Q: What does DFT-HSE06 give for F on O's site next to Sc on Hf's site in monoclinic HfO2 in P21/c (in its lowest form at each charge) (remark: the supercell may bias an open shell's anisotropy; not checked against measurements)?
A: The gradient of formation energy against tensile biaxial strain, (001) plane, charge +1, p-type limit (E_F at VBM) is -5 meV/% and the formation energy change per unit tensile strain under [100] uniaxial stress, q = +1, E_F at the valence band maximum is 2 meV/%.

Q: What does DFT-HSE06 give for Al on Ge's site next to Al on Ge's site in rutile GeO2 in P42/mnm (in its lowest form at each charge) (remark: the supercell may bias an open shell's anisotropy; not checked against measurements)?
A: The gradient of formation energy against tensile biaxial strain, (001) plane, charge -1, p-type limit (E_F at VBM) is -2 meV/% and the formation energy change per unit tensile strain under [100] uniaxial stress, q = -1, E_F at the valence band maximum is -1 meV/%.

Task: estimate the DD-r2SCAN result for a Mg–Sn defect pair (Mg_In–Sn_In) in c-In2O3 (most stable geometry for each charge state) (remark: the supercell may bias an open shell's anisotropy; not checked against measurements).
Answer: minimum dE_f/dε over defect orientations for biaxial tensile strain in the (001) plane, q = +1, E_F at the VBM 43 meV/%, maximum dE_f/dε over defect orientations for biaxial tensile strain in the (001) plane, q = +1, E_F at the VBM 97 meV/%, strain derivative of the defect formation energy for uniaxial stress along [110] (tensile strain positive), charge state +1, E_F at the VBM, minimum over defect orientations -4 meV/% and formation energy change per unit tensile strain under [110] uniaxial stress, highest value over orientations, q = +1, E_F at the valence band maximum 55 meV/%

Task: estimate the HSEsol result for a La–P defect pair (La_Zr–P_Si) in zircon-type ZrSiO4 (most stable geometry for each charge state) (remark: the supercell may bias an open shell's anisotropy; not checked against measurements).
Answer: gradient of formation energy against tensile biaxial strain, (001) plane, charge +1, p-type limit (E_F at VBM) -312 meV/%, strain derivative of the defect formation energy for uniaxial stress along [100] (tensile strain positive), charge state +1, E_F at the VBM, minimum over defect orientations -165 meV/% and formation energy change per unit tensile strain under [100] uniaxial stress, highest value over orientations, q = +1, E_F at the valence band maximum -130 meV/%

Q: What does DD-r2SCAN give for a Mg–P defect pair (Mg_Si–P_Si) in beta-Si3N4 (most stable geometry for each charge state) (remark: the supercell may bias an open shell's anisotropy; not checked against measurements)?
A: The slope of the defect formation energy versus biaxial strain in the (001) plane (tensile positive) for charge state 0 is -157 meV/%, the lowest slope of formation energy vs. tensile strain among defect orientations, uniaxial stress along [100], charge 0 is -76 meV/% and the rate of change of the formation energy with uniaxial-stress tensile strain along [100], q = 0, highest value over orientations is -11 meV/%.

Task: estimate the HSEsol result for F on O's site next to a vacancy of La in rhombohedral LaAlO3 in R-3c (in its lowest form at each charge) (remark: rough, as the host's stress is far from linear; the supercell may bias an open shell's anisotropy; not checked against measurements).
Answer: slope of the defect formation energy versus biaxial strain in the (001) plane (tensile positive) for charge state 0 0 meV/%, lowest slope of formation energy vs. tensile strain among defect orientations, uniaxial stress along [100], charge 0 -7 meV/% and rate of change of the formation energy with uniaxial-stress tensile strain along [100], q = 0, highest value over orientations 14 meV/%

Task: estimate the DD-r2SCAN result for F on O's site next to Zr on Sc's site in cubic Sc2O3 in Ia-3 (in its lowest form at each charge) (remark: the supercell may bias an open shell's anisotropy; not checked against measurements).
Answer: minimum dE_f/dε over defect orientations for biaxial tensile strain in the (001) plane, q = -1, E_F at the VBM -136 meV/%, maximum dE_f/dε over defect orientations for biaxial tensile strain in the (001) plane, q = -1, E_F at the VBM -123 meV/%, strain derivative of the defect formation energy for uniaxial stress along [110] (tensile strain positive), charge state -1, E_F at the VBM, minimum over defect orientations -69 meV/% and formation energy change per unit tensile strain under [110] uniaxial stress, highest value over orientations, q = -1, E_F at the valence band maximum -36 meV/%

Q: What does DFT-HSE06 give for B on Si's site next to Sn on Si's site in alpha-quartz SiO2 in P3221 (in its lowest form at each charge) (remark: the supercell may bias an open shell's anisotropy; not checked against measurements)?
A: The slope of the defect formation energy versus biaxial strain in the (001) plane (tensile positive) for charge state 0 is 27 meV/%, the lowest slope of formation energy vs. tensile strain among defect orientations, uniaxial stress along [100], charge 0 is -16 meV/% and the rate of change of the formation energy with uniaxial-stress tensile strain along [100], q = 0, highest value over orientations is 48 meV/%.

Task: estimate the DD-r2SCAN result for a Be–Li defect pair (Be_Ga–Li_Ga) in monoclinic Ga2O3 (most stable geometry for each charge state) (remark: the supercell may bias an open shell's anisotropy; not checked against measurements).
Answer: gradient of formation energy against tensile biaxial strain, (001) plane, charge -2, p-type limit (E_F at VBM) -8 meV/% and formation energy change per unit tensile strain under [100] uniaxial stress, q = -2, E_F at the valence band maximum -17 meV/%

Q: What does DD-r2SCAN give for a F–La defect pair (F_O–La_Hf) in tetragonal HfSiO4 in I4_1/amd, #141 (most stable geometry for each charge state) (remark: the supercell may bias an open shell's anisotropy; not checked against measurements)?
A: The gradient of formation energy against tensile biaxial strain, (001) plane, charge +1, p-type limit (E_F at VBM) is -312 meV/%, the strain derivative of the defect formation energy for uniaxial stress along [100] (tensile strain positive), charge state +1, E_F at the VBM, minimum over defect orientations is -169 meV/% and the formation energy change per unit tensile strain under [100] uniaxial stress, highest value over orientations, q = +1, E_F at the valence band maximum is -127 meV/%.

Task: estimate the DD-r2SCAN result for a Mg–vacancy defect pair (Mg_Al–V_Al) in corundum (Al2O3) (most stable geometry for each charge state) (remark: the spin is unsure; the supercell may bias an open shell's anisotropy; not checked against measurements).
Answer: gradient of formation energy against tensile biaxial strain, (001) plane, charge -1, p-type limit (E_F at VBM) -301 meV/%, strain derivative of the defect formation energy for uniaxial stress along [100] (tensile strain positive), charge state -1, E_F at the VBM, minimum over defect orientations -128 meV/% and formation energy change per unit tensile strain under [100] uniaxial stress, highest value over orientations, q = -1, E_F at the valence band maximum -64 meV/%

Q: What does DFT-r2SCAN give for W on Hf's site next to Y on Hf's site in HfZrO4 in Pc (an ordered alloy, in its lowest form at each charge) (remark: the supercell may bias an open shell's anisotropy; not checked against measurements)?
A: The gradient of formation energy against tensile biaxial strain, (001) plane, charge -1, p-type limit (E_F at VBM) is -82 meV/% and the formation energy change per unit tensile strain under [100] uniaxial stress, q = -1, E_F at the valence band maximum is 5 meV/%.

Task: estimate the DFT-HSE06 result for N on O's site next to N on O's site in cubic Y2O3 in Ia-3 (in its lowest form at each charge) (remark: depends on the cell's size; not checked against measurements).
Answer: minimum dE_f/dε over defect orientations for biaxial tensile strain in the (001) plane, q = +4, E_F at the VBM -210 meV/%, maximum dE_f/dε over defect orientations for biaxial tensile strain in the (001) plane, q = +4, E_F at the VBM -111 meV/%, strain derivative of the defect formation energy for uniaxial stress along [110] (tensile strain positive), charge state +4, E_F at the VBM, minimum over defect orientations -119 meV/% and formation energy change per unit tensile strain under [110] uniaxial stress, highest value over orientations, q = +4, E_F at the valence band maximum 4 meV/%

Task: estimate the DD-r2SCAN result for a Ti–vacancy defect pair (Ti_Mg–V_O) in magnesium oxide MgO (most stable geometry for each charge state) (remark: the supercell may bias an open shell's anisotropy; not checked against measurements).
Answer: minimum dE_f/dε over defect orientations for biaxial tensile strain in the (001) plane, q = +1, E_F at the VBM -80 meV/%, maximum dE_f/dε over defect orientations for biaxial tensile strain in the (001) plane, q = +1, E_F at the VBM -43 meV/%, strain derivative of the defect formation energy for uniaxial stress along [110] (tensile strain positive), charge state +1, E_F at the VBM, minimum over defect orientations -37 meV/% and formation energy change per unit tensile strain under [110] uniaxial stress, highest value over orientations, q = +1, E_F at the valence band maximum -20 meV/%

Task: estimate the DD-r2SCAN result for a Nb–vacancy defect pair (Nb_Zr–V_O) in m-ZrO2 (most stable geometry for each charge state) (remark: the supercell may bias an open shell's anisotropy; not checked against measurements).
Answer: gradient of formation energy against tensile biaxial strain, (001) plane, charge -1, p-type limit (E_F at VBM) -37 meV/% and formation energy change per unit tensile strain under [100] uniaxial stress, q = -1, E_F at the valence band maximum -46 meV/%

Task: estimate the DFT-HSE06 result for Ag on Zn's site next to a vacancy of Zn in zinc-blende ZnS in F-43m (in its lowest form at each charge) (remark: the pair may not be bound; not checked against measurements).
Answer: minimum dE_f/dε over defect orientations for biaxial tensile strain in the (001) plane, q = -3, E_F at the VBM -12 meV/%, maximum dE_f/dε over defect orientations for biaxial tensile strain in the (001) plane, q = -3, E_F at the VBM 0 meV/%, strain derivative of the defect formation energy for uniaxial stress along [110] (tensile strain positive), charge state -3, E_F at the VBM, minimum over defect orientations -9 meV/% and formation energy change per unit tensile strain under [110] uniaxial stress, highest value over orientations, q = -3, E_F at the valence band maximum 1 meV/%

Q: What does HSEsol give for a Ga–Sb defect pair (Ga_Sn–Sb_Sn) in rutile SnO2 in P4_2/mnm, #136 (most stable geometry for each charge state) (remark: the pair may not be bound; the supercell may bias an open shell's anisotropy; not checked against measurements)?
A: The gradient of formation energy against tensile biaxial strain, (001) plane, charge +2, p-type limit (E_F at VBM) is 63 meV/% and the formation energy change per unit tensile strain under [100] uniaxial stress, q = +2, E_F at the valence band maximum is 12 meV/%.